DFT results

r²SCAN predicts that GaRuO4 (P2_1/c) (temp. 300 K) has a frequency below which heat is carried (50%) of 91 cm-1 and a frequency below which heat is carried (90%) of 220 cm-1. r²SCAN gives La3CuO2S3 (Pnma) (temp. 300 K) a frequency below which heat is carried (50%) of 48 cm-1 and a frequency below which heat is carried (90%) of 118 cm-1. r²SCAN gives KLiSi2O5 (P2_1) (temp. 300 K) a frequency below which heat is carried (50%) of 113 cm-1 and a frequency below which heat is carried (90%) of 444 cm-1. r²SCAN gives CaCuMg30O32 (P4/mmm) (temp. 300 K) a frequency below which heat is carried (50%) of 70 cm-1 and a frequency below which heat is carried (90%) of 262 cm-1. r2SCAN+rVV10 gives CsDyCdTe3 (Cmcm) (temp. 300 K) a frequency below which heat is carried (50%) of 31 cm-1 and a frequency below which heat is carried (90%) of 78 cm-1. r2SCAN+U gives Rb4Fe2O5 (C2/c) (temp. 300 K) a frequency below which heat is carried (50%) of 34 cm-1 and a frequency below which heat is carried (90%) of 307 cm-1. r2SCAN+rVV10 gives CdZnTe2 (Cm) (temp. 300 K) a frequency below which heat is carried (50%) of 28 cm-1 and a frequency below which heat is carried (90%) of 73 cm-1. r2SCAN+U gives SrMo2O2(P2O7)2 (P2_1/c) (temp. 600 K) a frequency below which heat is carried (50%) of 55 cm-1 and a frequency below which heat is carried (90%) of 302 cm-1. r²SCAN predicts that LaY7O12 (I2_12_12_1) (temp. 300 K) has a frequency below which heat is carried (50%) of 51 cm-1 and a frequency below which heat is carried (90%) of 120 cm-1. r²SCAN gives Li2CdSiO4 (Pnma) (temp. 600 K) a frequency below which heat is carried (50%) of 52 cm-1 and a frequency below which heat is carried (90%) of 193 cm-1. r2SCAN+U predicts that WO2F (C2/c) (temp. 300 K) has a frequency below which heat is carried (50%) of 101 cm-1 and a frequency below which heat is carried (90%) of 299 cm-1. r²SCAN predicts that Ba6Mg11F34 (P-1) (at 600 K) has a frequency below which heat is carried (50%) of 40 cm-1 and a frequency below which heat is carried (90%) of 246 cm-1.